DFT results

formula  symmetry  theory  result
C13H15ClN2O  #4  r²SCAN+SOC  spin-orbit-induced spin splitting in the valence band 0.00 meV; conduction-band spin splitting 0.00 meV
Ce3TlNa4S8  #166  r2SCAN  Tl 6s projected DOS at the Fermi level (states/eV per Tl atom) 0.68; Tl 6p projected DOS at the Fermi level (states/eV per Tl atom) 0.013; Ce 5d projected DOS at the Fermi level (states/eV per Ce atom) 0.083; Ce 4f projected DOS at the Fermi level (states/eV per Ce atom) 4.58; S 3p projected DOS at the Fermi level (states/eV per S atom) 0.11